* CrPCl, 2D sheet: DFT-PBEsol (remark: doubtful) conduction band minimum below the vacuum level 5.4 eV
* GeSe, 2D sheet, strained -1% along both in-plane axes: HSEsol conduction band minimum below the vacuum level 3.2 eV
* Hf2ZrS4Se2, 2D sheet, uniaxial strain of +3.2% parallel to the shortest primitive vector: DFT-PBEsol conduction band minimum below the vacuum level 5.1 eV
* Hf2Ti2S4TeSe3, 2D sheet, uniaxially strained by +1.5% along a shortest lattice vector, transverse dimensions unchanged: DFT-r2SCAN (remark: doubtful) conduction band minimum below the vacuum level 5.4 eV
* ZrSnS4, 2D sheet, +2% in-plane uniaxial strain perpendicular to the shortest lattice vector: DFT-PBE conduction band minimum below the vacuum level 6.3 eV
* Pt3TeS2Se3, sheet, +1% biaxial strain in its plane: DFT (LDA) conduction band minimum below the vacuum level 4.6 eV
* CoCl2, 2D sheet: DFT-r2SCAN conduction band minimum below the vacuum level 5.4 eV
* MoS2, 2D sheet, strained -1.2% along both in-plane axes: HSE06@PBE conduction band minimum below the vacuum level 3.7 eV
* ordered W0.25Mo0.75O3, 2D sheet, +2% in-plane uniaxial strain perpendicular to the shortest lattice vector: DFT-r2SCAN (remark: doubtful) conduction band minimum below the vacuum level 8.0 eV
* BiSb5Se3Te6, 2D sheet: DFT-PBEsol conduction band minimum below the vacuum level 4.4 eV
* BiSbSe2Te, 2D sheet, uniaxial strain of +2% parallel to the shortest primitive vector: DFT-HSE06 (remark: doubtful) conduction band minimum below the vacuum level 4.7 eV
* ordered W0.5Mo0.5O3, 2D sheet, strained +2.4% along both in-plane axes: LDA+U (remark: doubtful) conduction band minimum below the vacuum level 7.7 eV
* SnS, sheet, +1.5% biaxial strain in its plane: HSE06@PBE conduction band minimum below the vacuum level 2.9 eV
* GeSb2S2Te2, 2D sheet, strained -1.6% along both in-plane axes: DFT-r2SCAN (remark: doubtful) conduction band minimum below the vacuum level 5.3 eV
* Sb2Br2ClI3, 2D sheet: HSEsol (remark: doubtful) conduction band minimum below the vacuum level 4.0 eV
* Hf2ZrS3Se3, 2D sheet, uniaxial strain of +2% parallel to the shortest primitive vector: HSE06@PBE conduction band minimum below the vacuum level 4.7 eV
* ScSbSeTe2, sheet: DFT-HSE06 conduction band minimum below the vacuum level 4.0 eV
* SnGeSb4Te8, 2D sheet, +1.6% in-plane uniaxial strain perpendicular to the shortest lattice vector: PBE+D3(BJ) (remark: doubtful) conduction band minimum below the vacuum level 4.8 eV
* Ga2SeS, sheet: DFT-r2SCAN (remark: doubtful) conduction band minimum below the vacuum level 3.7 eV
* HfS2, sheet: HSE06@PBE conduction band minimum below the vacuum level 4.7 eV
* ordered SnS0.5Se0.5, 2D sheet: DFT-r2SCAN (remark: doubtful: the k-points may have missed a band edge, or a crossing of bands) conduction band minimum below the vacuum level 3.0 eV
* MgCl2, 2D sheet: DFT-PBEsol conduction band minimum below the vacuum level 2.2 eV
* TiSnF8, 2D sheet, strained +1% along both in-plane axes: HSEsol conduction band minimum below the vacuum level 6.5 eV
* Bi2Te2Se, 2D sheet, strained +0.75% along both in-plane axes: DFT (LDA) conduction band minimum below the vacuum level 4.9 eV